Calculated properties

DFT (r2SCAN) run on amorphous InGaZnO4 (cooled at 3 K/ps), In atom (neighbours O at 2.12, 2.12, 2.27, 2.40 and 2.46 Å; H at 1.75 Å; nearest metal In at 3.23 Å; 1.75 Å from the defect) at an O vacancy holding one H (charge -1; as H on metal; the missing O was bonded to 2 In and 1 Ga; nearest metals Ga at 1.5 Å, In at 1.8 Å, In at 2.3 Å, Zn at 3.1 Å and Zn at 3.2 Å) (remark: such values missed their lab check, which had only other elements; a learned potential made the glass; it may ionize in a larger cell; metals trap two of the electrons, and in HSE06 such forms are almost never as stable as charge +1) finished: nuclear quadrupole interaction constant C_Q(¹¹⁵In) = -239 MHz, quadrupolar asymmetry = 0.09